DFT results

Compound, Symmetry, Theory, ΔE_f [eV/atom]
TiBrCl, "P4/nmm, #129", LDA, -1.27